Calculated properties

Crystal & Space group & System & Functional & Result & experiment \\
\hline
CaLi$_2$ & - & (10$\bar{1}$0) surface slab, about 11 Å thick, with Y for the outermost Ca & PBEsol & mean nearest-neighbour distance 3.125 Å; geometric thickness (center to center of the outermost atoms) 8.739 Å; minimum distance d$_{min}$ from a substitution site to any atom in the rest of the slab 3.230 Å & - \\
HgTe & F$\bar{4}$3m, No. 216 & - & Stillinger-Weber (force field) & bulk modulus 42 GPa & bulk modulus = 43 GPa (zincblende) \\